Simulation summary

Ca$_{4}$Ga$_{3}$Ge (space group Pmm2, no. 25); r2SCAN; mass density 3.55 g/cm³; energy relative to competing phases 22 meV per atom; cohesive energy (E$_{coh}$) 3.20 eV atom⁻¹; D(E$_{F}$) 0.50 per eV per atom
K$_{3}$NaSn$_{3}$Se$_{8}$ (space group P4/nbm, no. 125); r2SCAN+rVV10; mass density 4.17 g/cm³; energy relative to competing phases -1 meV per atom; cohesive energy (E$_{coh}$) 3.31 eV atom⁻¹ [experiment: K3NaSn3Se8 (tetragonal): density 4.155 g/cm³ (calculated from X-ray cell)]
Ga2SiSe (space group I-42d); r2SCAN+rVV10; mass density 4.47 g/cm³; energy relative to competing phases 42 meV per atom; cohesive energy (E$_{coh}$) 3.69 eV atom⁻¹
TlSb (space group C2/m); r2SCAN+rVV10; mass density 8.60 g/cm³; energy relative to competing phases 31 meV per atom; cohesive energy (E$_{coh}$) 2.57 eV atom⁻¹; D(E$_{F}$) 0.30 per eV per atom